DFT results

Task: estimate the r2SCAN meta-GGA result for Pt2TlSb3 (Pm).
Answer: atomic volume 24.2 A^3/atom

Q: What does derived from AMSET without the carriers' screening of phonons (r²SCAN's bands fitted to HSE06's, with spin-orbit coupling), and from the phonons' Boltzmann equation (r²SCAN+rVV10) give for MgBe2Te3 (magnesium beryllium telluride) (Cc)?
A: The p-type zT_max at 600 K with κ_lat extrapolated from 300 K is 0.102.

Q: What does HSE06 hybrid DFT give for BaGd2S4 (barium gadolinium sulfide) (Pnma)?
A: The calculated Eg is 2.67 eV.

Task: estimate the full matrix elements in PBEsol, on HSE06's bands result for Be2Si2As3P (C2).
Answer: electron mobility calculated with full electron–phonon matrix elements 590 cm2/V·s and μh from full matrix elements 620 cm2/V·s

Q: What does r2SCAN meta-GGA give for V6Ni16Si7 G-phase?
A: The calculated Eg is 0.00 eV.

Q: What does HSE06 hybrid DFT give for Cu2MgSiTe3S (Cm)?
A: The calculated smallest direct gap is 1.73 eV.

Task: estimate the self-consistent phonons (a learned potential corrected by r²SCAN, on DFT's structure as the potential relaxed it when warm) result for MgHgO2 (magnesium mercury oxide) (R-3m) (temperature: 300).
Answer: lowest static phonon frequency in the supercell at room temperature (SCPH, r2SCAN-corrected potential) 45 1/cm, lowest static phonon frequency among unit-cell-doubling modes at room temperature from SCPH using an r²SCAN-corrected interatomic potential 45 1/cm, static frequency of the lowest Γ-point optical phonon at room temperature from SCPH with an r2SCAN-corrected potential 131 1/cm, lowest optical phonon frequency at q = 0 in the static limit, if the mode is polar, at room temperature from SCPH with a machine-learned potential corrected to r2SCAN 131 1/cm, anharmonicity measure σ including zero-point motion at room temperature from SCPH with an r2SCAN-corrected potential 0.22 and SCPH volume V at room temperature with an interatomic potential corrected to the r2SCAN level 13.51 A^3/atom

Q: What does HSE06+D3 give for yellow-phase RbSnI3 (Pnma)?
A: The calculated smallest direct gap is 2.62 eV, the mass per unit volume is 4.90 g/cm^3 and the energy above the convex hull of competing phases is -11 meV atom⁻¹.

Task: estimate the isotropic Eliashberg theory in r²SCAN result for Sc3AlN2 (scandium aluminum nitride) (P6_3/mmc).
Answer: Tc (iso. Eliashberg, r2SCAN, incl. any SOC correction) 1.1 K

Q: What does Boltzmann equation in r²SCAN+U give for HfVO4 (P2/c) (temperature: 300, grain: 50) (remark: without scattering by spins)?
A: The r2SCAN+U BTE lattice thermal conductivity κ_lat at room temperature, averaged over x, y and z is 8.27 W m⁻¹ K⁻¹, the κ_lat along the lowest-conductivity axis (T = 300 K, BTE, r²SCAN+U) is 6.01 W m⁻¹ K⁻¹, the ratio of κph along the most conductive direction to that along the least conductive (300 K, Boltzmann equation, r²SCAN+U) is 1.61 and the average κ_lat (r2SCAN+U, 300 K, grain size 50 nm) is 4.6 W m⁻¹ K⁻¹.

Task: estimate the r2SCAN meta-GGA result for TaMoN (tantalum molybdenum nitride) (P4/nmm).
Answer: bulk modulus B 324 GPa

Task: estimate the r²SCAN+rVV10 result for Sc2MoO6 (scandium molybdenum oxide) (P4_2/mnm).
Answer: bulk modulus B 201 GPa